GGA-PBEsol predicts that the (10-10) surface plane of GdInPd (space group P-62m) (19.7 Å film) has an average distance from each atom to its closest neighbor of 2.835 Å, a slab thickness between the outermost nuclei of 18.05 Å and a minimum atomic pair distance r_min of 2.747 Å. GGA-PBEsol predicts that the (100) surface of PtSnSe (space group Pca21) (6.3 Å film) has an average distance from each atom to its closest neighbor of 2.470 Å, a slab thickness between the outermost nuclei of 4.666 Å and a minimum atomic pair distance r_min of 2.390 Å.